* GaLiO2 (Pna2_1), (010) slab, 9.6 Å thick film: HSE06@PBE ionization potential 7.80 eV
* InNaSeTe (C2/m), (100) slab, 8.0 Å thick film: HSE06@PBE ionization potential 6.29 eV